{"compound": "Ir2CoZn(110)", "space_group": "P4mm", "system": "5.7 Å thick layer", "method": "DFT (r2SCAN)", "theoretical band gap [eV]": 0.00}
{"compound": "TaRh2(001)", "space_group": "Pnma", "system": "8.2 Å thick layer", "method": "hybrid DFT (HSE06)", "theoretical band gap [eV]": 0.00}
{"compound": "Ta5W4Cu", "space_group": "P4/mmm", "system": "(110) surface, 4.5 Å film", "method": "hybrid DFT (HSE06)", "theoretical band gap [eV]": 0.00}
{"compound": "Fe2Pd8Pt", "space_group": "C2/m", "method": "MS1", "theoretical band gap [eV]": 0.00}